Calculated properties

rev-vdW-DF2 gives WMo3Te8 (Imm2) a volume of 25.4 Å³ per atom.

HSEsol gives SnGe5N8 (Pm) (-2.4% biaxial strain in the (001) plane) a calculated band gap of 3.11 eV.

GGA-PBEsol predicts that a sheet of MgCdCl4 (+2% uniaxial strain in its plane, at right angles to a shortest lattice vector) has a calculated band gap of 4.33 eV.

DFT-LDA predicts that a sheet of TiSSe (-1.2% biaxial strain in its plane) has a density of states within about 0.2 eV of the Fermi level of 0.309 states/eV per atom, an energy relative to the unstrained cell of 2.796 meV/atom and a mean in-plane stress, positive in tension of -1.072 N/m.

GGA-PBEsol predicts that 4H-SiC (P63mc) (started as P63mc (form 2)) has a formation energy of -0.27 eV per atom. As measured, it has a formation enthalpy of -66.6 kJ/mol (4H).

GGA-PBE gives a nanosheet of Bi2SeTe2 (remark: doubtful) an electron affinity of 4.90 eV.

r²SCAN gives Y3Sc2InN6 (P2/m) a mean distance from the In site to its 4 nearest neighbours of 2.410 Å.

GGA-PBE predicts that Sc2CoRuO6 (C2/m) has a mean distance from the Ru site to its 6 nearest neighbours of 2.018 Å.

DFT-LDA gives AgCu3InBi (P-6m2) a density of states within about 0.2 eV of the Fermi level of 0.334 states/eV per atom.

GGA-PBE predicts that ZrSi5Ge6 (P3m1) has a volume of 23.0 Å³ per atom.

TPSS gives NiSbSe4 (P2/m) (+2.25% biaxial strain in the (001) plane) a density of states within about 0.2 eV of the Fermi level of 0.465 states/eV per atom.

PBE+D3 gives SnSiO4 (P-42_1m) (+1.5% biaxial strain in the (001) plane) a hole mass (harmonic mean over directions) of 1.688 m_e.

PBE+D3 gives Zn2SnGeN4 (Pc) (-1% biaxial strain in the (010) plane) a hole mass (harmonic mean over directions) of 0.323 m_e.

GGA-PBEsol gives BaMg2Al2 (Cm) a calculated band gap of 0.00 eV.

r²SCAN gives LaAlSc2O6 (P4/mmm) a volume of 13.0 Å³ per atom.

r²SCAN gives MgCd5S3Se3 (P3m1) a density of 4.763 g/cm³, a mean distance to the nearest neighbour of 2.563 Å, a lattice constant a of 4.227 Å, a lattice constant c of 20.72 Å and a mean distance from the Cd site to its 4 nearest neighbours of 2.602 Å.